Calculated properties

orthorhombic Te (No. 19) | HSE06+D3(BJ) (remark: doubtful: it includes the strain energy of another functional's geometry) | energy relative to the P41 structure: 30.13 meV/atom